Formula & Space group & System & measured & Functional & Result \\
\hline
Ag2TaXeF11 & C2/c & - & - & r²SCAN+rVV10 & density ρ 5.29 g/cm3; decomposition energy ΔE_d (compound minus competing phases) 16 meV/atom; atomization energy per atom 3.69 eV/atom \\
Nb3InBi & I4/mmm & - & - & r²SCAN+rVV10 & density ρ 9.16 g/cm3; decomposition energy ΔE_d (compound minus competing phases) 51 meV/atom; atomization energy per atom 5.15 eV/atom; D(E_F) 0.54 per eV per atom \\
MnRu3Ge6 & P-4c2 & no spin & - & r2SCAN & density ρ 8.82 g/cm3; atomization energy per atom 4.70 eV/atom; D(E_F) 0.779 per eV per atom \\
RhNb3O10 & Pm & - & - & r2SCAN & density ρ 5.36 g/cm3; decomposition energy ΔE_d (compound minus competing phases) 107 meV/atom; atomization energy per atom 6.06 eV/atom \\
Pd5Ag2Si3 & P4/mmm & - & - & r2SCAN & density ρ 8.67 g/cm3; decomposition energy ΔE_d (compound minus competing phases) 142 meV/atom; atomization energy per atom 4.39 eV/atom; D(E_F) 0.28 per eV per atom \\
ZnIn2SiN4 & Pna21 & - & - & r2SCAN & density ρ 6.19 g/cm3; decomposition energy ΔE_d (compound minus competing phases) 57 meV/atom; atomization energy per atom 4.24 eV/atom \\
HfPdGe & F-43m & - & - & r2SCAN & density ρ 10.46 g/cm3; atomization energy per atom 5.56 eV/atom \\
CoSnGe & P4/nmm & - & - & r2SCAN & density ρ 8.13 g/cm3; decomposition energy ΔE_d (compound minus competing phases) 273 meV/atom; atomization energy per atom 3.75 eV/atom; D(E_F) 0.50 per eV per atom \\
Al(AsF6)F2 & C2/m & - & - & r2SCAN & density ρ 3.47 g/cm3; decomposition energy ΔE_d (compound minus competing phases) 39 meV/atom; atomization energy per atom 4.19 eV/atom \\
K4CaTi4Te9 & P3m1 & - & - & r2SCAN & density ρ 4.58 g/cm3; decomposition energy ΔE_d (compound minus competing phases) 58 meV/atom; atomization energy per atom 3.58 eV/atom; D(E_F) 0.31 per eV per atom \\
FeBSe3 & C2/m & - & - & r²SCAN+rVV10 & density ρ 5.44 g/cm3; decomposition energy ΔE_d (compound minus competing phases) 68 meV/atom; atomization energy per atom 4.10 eV/atom \\
Ti2C & P-3m1 & - & - & r2SCAN & density ρ 4.49 g/cm3; atomization energy per atom 6.36 eV/atom; D(E_F) 0.58 per eV per atom \\
Ge3Se4 & R-3m & no spin & - & r²SCAN+rVV10 & density ρ 5.73 g/cm3; atomization energy per atom 3.48 eV/atom; D(E_F) 0.352 per eV per atom \\
CaAl2TaS6 & P-1 & - & - & r2SCAN & density ρ 3.28 g/cm3; decomposition energy ΔE_d (compound minus competing phases) 50 meV/atom; atomization energy per atom 4.95 eV/atom \\
Al3RhO6 & R-3 & - & - & r²SCAN+rVV10 & density ρ 4.99 g/cm3; atomization energy per atom 6.02 eV/atom \\
SnWSe5 & P1 & - & - & r²SCAN+rVV10 & density ρ 6.64 g/cm3; decomposition energy ΔE_d (compound minus competing phases) 29 meV/atom; atomization energy per atom 4.05 eV/atom; D(E_F) 0.03 per eV per atom \\
Sn3Se5 & P21/m & - & - & r²SCAN+rVV10 & density ρ 5.84 g/cm3; decomposition energy ΔE_d (compound minus competing phases) 14 meV/atom; atomization energy per atom 3.43 eV/atom; D(E_F) 0.04 per eV per atom \\
Cr2TiNb10VO8 & P4/mmm & - & - & r2SCAN & density ρ 7.26 g/cm3; atomization energy per atom 6.25 eV/atom; D(E_F) 0.534 per eV per atom \\
AgPdNbO4 & Imma & - & - & r2SCAN & density ρ 6.50 g/cm3; decomposition energy ΔE_d (compound minus competing phases) 161 meV/atom; atomization energy per atom 5.04 eV/atom \\
Sc2Ir4PtAlB2 & P4/mbm & - & - & r2SCAN & density ρ 13.62 g/cm3; atomization energy per atom 6.78 eV/atom; D(E_F) 0.197 per eV per atom \\
Zn3Be2O5 & C2 & - & - & r2SCAN & density ρ 5.15 g/cm3; decomposition energy ΔE_d (compound minus competing phases) 51 meV/atom; atomization energy per atom 4.74 eV/atom \\
Ag2HfTiO5 & P1 & - & - & r2SCAN & density ρ 7.07 g/cm3; decomposition energy ΔE_d (compound minus competing phases) 60 meV/atom; atomization energy per atom 5.81 eV/atom \\
Nb4Si & P21/m & - & Nb4Si (hexagonal): density 8.01 g/cm³ (theoretical density) & PBEsol & density ρ 7.90 g/cm3; D(E_F) 0.76 per eV per atom \\
La2CoSb3 & P4/nmm & - & - & r²SCAN+rVV10 & density ρ 6.88 g/cm3; decomposition energy ΔE_d (compound minus competing phases) 137 meV/atom; atomization energy per atom 4.55 eV/atom; D(E_F) 0.49 per eV per atom \\
CuFeHf2O6 & P21/c & - & - & r²SCAN+U & density ρ 7.78 g/cm3 \\
Co4Ni4Pd & I4/mmm & - & - & r2SCAN & density ρ 9.52 g/cm3; decomposition energy ΔE_d (compound minus competing phases) 61 meV/atom; atomization energy per atom 4.59 eV/atom; D(E_F) 1.07 per eV per atom \\
ZnSb & R-3m & - & ZnSb (Pbca): density 6.33 g/cm³ (300 K) & r²SCAN+D4 & density ρ 5.63 g/cm3; decomposition energy ΔE_d (compound minus competing phases) 83 meV/atom; D(E_F) 0.21 per eV per atom \\
Mg2ZrO3 & R-3 & - & - & r2SCAN & density ρ 4.79 g/cm3; decomposition energy ΔE_d (compound minus competing phases) 166 meV/atom; atomization energy per atom 5.72 eV/atom; D(E_F) 0.29 per eV per atom \\
W3O5 & P21 & - & - & r2SCAN & density ρ 11.62 g/cm3; decomposition energy ΔE_d (compound minus competing phases) 141 meV/atom; atomization energy per atom 6.59 eV/atom; D(E_F) 0.30 per eV per atom \\
GaNbMoO7 & R3 & - & - & r²SCAN+rVV10 & density ρ 3.40 g/cm3; decomposition energy ΔE_d (compound minus competing phases) 85 meV/atom; atomization energy per atom 5.90 eV/atom \\
Sr2LaSbO6 & P21/c & - & Sr2LaSbO6 (cubic, Fm-3m): density 5.91 g/cm³ & r2SCAN & density ρ 5.85 g/cm3; decomposition energy ΔE_d (compound minus competing phases) -5 meV/atom; atomization energy per atom 5.56 eV/atom \\
Pt3P4 & P21/c & - & - & r²SCAN+rVV10 & density ρ 10.04 g/cm3; decomposition energy ΔE_d (compound minus competing phases) 322 meV/atom; atomization energy per atom 5.03 eV/atom; D(E_F) 0.31 per eV per atom \\